Computed values

| compound | space group | system | functional | result |
|---|---|---|---|---|
| Al₅Co₄Fe | P4/mmm, No. 123 | (110) facet, 4.0 Å thick film | r2SCAN | DOS within ~0.2 eV of EF 0.524 states/eV per atom; spin polarization near the Fermi level -16.33 %; max. atomic spin moment ms 2.650 μB |
| CdCa₂Sb₂ | Pnma, No. 62 | (001) facet, 8.7 Å thick film | PBEsol | E_vac − E_VBM 3.23 eV |